Computed values

According to PET-OMat-S (machine-learned potential), a neutral In vacancy (site 2 of 5) in MgIn12Sn3 in P4/mmm (32-atom cell, from the pure elements) (remark: doubtful: it relaxed to a cell whose proportions differ from the given one's by over 8%) has an E_f of 0.27 eV. At the DFT (PBEsol) level, a neutral Zn vacancy in MgCd2ZnO4 in P1 (32-atom cell, from the pure elements) (remark: doubtful: it relaxed to a cell whose proportions differ from the given one's by over 8%) shows an E_f of 6.03 eV. At the optB88-vdW level, neutral As on the Bi site in BiPd5As in P4/mmm (28-atom host supercell, chemical potentials taken from the elemental phases) (remark: doubtful: it includes the strain energy of another functional's geometry) shows an E_f of -0.16 eV. According to BEEF-vdW, a neutral La vacancy (next to 4 La and 12 Rh) in Rh8La3Sr in R3m (36-atom host supercell, chemical potentials taken from the elemental phases) (remark: doubtful: it includes the strain energy of another functional's geometry) has an E_f of 2.70 eV. At the PET-OMat-S (machine-learned potential) level, a neutral Ni vacancy in NiSrSi in P4/nmm (24-atom host supercell, chemical potentials taken from the elemental phases) shows an E_f of 1.27 eV. At the DFT (r2SCAN) level, a neutral As vacancy (site 1 of 3) in Y6PAs5 in C2/m (36-atom host supercell, chemical potentials taken from the elemental phases) shows an E_f of 3.70 eV. At the SOGGA level, a neutral Rh vacancy (site 3 of 3) in Pt2Rh5 in I4/mmm (35-atom supercell, Rh-rich conditions) (remark: doubtful: it includes the strain energy of another functional's geometry) shows an E_f of 2.52 eV. At the hybrid DFT (HSE06) level, a neutral Y vacancy (site 4 of 4) in Ga3Y5 in C2/m (32-atom supercell, Y-rich conditions) (remark: doubtful: it includes the strain energy of another functional's geometry) shows an E_f of 2.94 eV. According to DFT (PBEsol), a neutral Ga self-interstitial in ordered In4.5Ga0.5Sn in P4/mmm (24-atom host supercell, chemical potentials taken from the elemental phases) (remark: doubtful: a label or description may not fit the structure that was computed) has an E_f of 0.33 eV. According to DFT (LDA), a neutral Pt vacancy in Y5Co2Pt in Fmmm (32-atom cell, from the pure elements) (remark: doubtful: it includes the strain energy of another functional's geometry) has an E_f of 3.84 eV. According to SevenNet-l3i5 (machine-learned potential), a neutral S vacancy (site 3 of 6) in a sheet of ordered HfS1.5Se0.5 (36-atom host supercell, chemical potentials taken from the elemental phases) has an E_f of 2.51 eV. According to SevenNet-l3i5+D3(BJ) (machine-learned potential), a neutral O interstitial in InSbCl6 in P312 (24-atom host supercell, chemical potentials taken from the elemental phases) has an E_f of 0.64 eV. According to TM, neutral Zn on the Ru site in ZnRuTi in I4mm (27-atom host supercell, chemical potentials taken from the elemental phases) (remark: doubtful: it includes the strain energy of another functional's geometry) has an E_f of 1.48 eV. At the vdW-DF3-opt1 level, a neutral Zr vacancy in TaZr3Hf3N8 in R-3m (30-atom host supercell, chemical potentials taken from the elemental phases) (remark: doubtful: it includes the strain energy of another functional's geometry) shows an E_f of 3.73 eV. At the r2SCAN+SOC level, a neutral S vacancy (site 6 of 8) in ZnCd5Mg2S8 in Cm (32-atom host supercell, chemical potentials taken from the elemental phases) (remark: doubtful: it includes the strain energy of another functional's geometry) shows an E_f of 3.61 eV. At the GAM level, a neutral Hf vacancy in Mg2Hf2Ti in I4/mmm (25-atom cell, from the pure elements) (remark: doubtful: it includes the strain energy of another functional's geometry) shows an E_f of 3.06 eV. According to PET-OMAD-S (machine-learned potential), a neutral Pb vacancy in SnPbSe2 in P-1 (32-atom host supercell, chemical potentials taken from the elemental phases) has an E_f of 0.98 eV. According to DFT (PBEsol), a neutral In vacancy in Pt6AgIn in P4/mmm (32-atom cell, from the pure elements) has an E_f of 2.56 eV. According to DFT (r2SCAN), a neutral Pb vacancy (site 3 of 3) in Sn2Pb3Se4Te in Cm (30-atom host supercell, chemical potentials taken from the elemental phases) (remark: doubtful) has an E_f of 1.41 eV. According to BEEF-vdW, a neutral Cu interstitial in Lu2GeSiO7 in Cm (33-atom host supercell, chemical potentials taken from the elemental phases) (remark: doubtful: it includes the strain energy of another functional's geometry) has an E_f of 4.05 eV. According to DFT (LDA), a neutral In vacancy in Zr5In3 in P63/mcm (32-atom cell, In-rich) (remark: doubtful: it includes the strain energy of another functional's geometry) has an E_f of 3.32 eV. At the DFT (r2SCAN) level, a neutral Nb vacancy (site 5 of 7) in ordered Ta0.0625Nb0.9375 in Cmmm (32-atom supercell, Nb-rich conditions) shows an E_f of 3.06 eV. According to DFT (r2SCAN), a neutral As vacancy (next to 4 Al) in Al4Ga2As3Sb3 in P3m1 (48-atom host supercell, chemical potentials taken from the elemental phases) has an E_f of 4.12 eV. According to AM05, a neutral Bi self-interstitial in BiSrLi in Pnma (24-atom host supercell, chemical potentials taken from the elemental phases) has an E_f of 2.48 eV. At the r2SCAN+rVV10 level, a neutral O vacancy (site 4 of 4) in magnesium metasilicate in Imm2 (30-atom host supercell, chemical potentials taken from the elemental phases) (remark: doubtful: it includes the strain energy of another functional's geometry) shows an E_f of 6.85 eV. At the r2SCAN+rVV10+SOC level, neutral Te on the Sb site in GST427 in R-3m (52-atom host supercell, chemical potentials taken from the elemental phases) (remark: doubtful: it includes the strain energy of another functional's geometry) shows an E_f of 0.99 eV. According to DFT (r2SCAN), a neutral Sc vacancy (site 4 of 4) in Sc4InGaN6 in Pmm2 (24-atom cell, from the pure elements) has an E_f of 10.12 eV. According to hybrid DFT (HSE06), neutral P on the In site (site 1 of 4) in ordered In0.5Ga0.5P in R3m (48-atom host supercell, chemical potentials taken from the elemental phases) (remark: doubtful: it includes the strain energy of another functional's geometry) has an E_f of 2.51 eV. At the DFT (r2SCAN) level, a neutral Sc vacancy (site 2 of 3) in InSc6YN8 in P4/mmm (32-atom host supercell, chemical potentials taken from the elemental phases) shows an E_f of 10.02 eV. According to PET-OMAD-S (machine-learned potential), a neutral Sc self-interstitial in Zr4ScSe8 in R-3m (26-atom host supercell, chemical potentials taken from the elemental phases) has an E_f of -2.05 eV. According to OFR2, a neutral Pt-on-Ru antisite in RuPt in R-3m (32-atom cell, Pt-rich) (remark: doubtful: it includes the strain energy of another functional's geometry) has an E_f of -0.18 eV. According to DFT (r2SCAN), a neutral N vacancy (site 2 of 2) in CuBaN in P-1 (36-atom host supercell, chemical potentials taken from the elemental phases) has an E_f of 1.96 eV.